First-principles data

P4_2/mnm CrO2(100) on P6/mmm YSi2(10-10) by r²SCAN+rVV10 -> work per unit area to separate the interface into two free surfaces 3.05 J m-2, smallest cross-interface atomic separation 1.68 Å, interfacial contact potential 1.91 eV
I4/mmm SnF4(001) on Pm-3m CsPbBr3(100) by r²SCAN+rVV10 with HSE06 band edges -> valence band offset ΔEv (positive if lower in CsPbBr3) -5.77 eV, conduction band offset ΔEc (positive if lower in CsPbBr3) -1.25 eV